Calculated properties

Al3W2Mo (P2/m) was studied in r²SCAN, where its mean radius of the first coordination shell around the aluminum site equals 2.864 Å.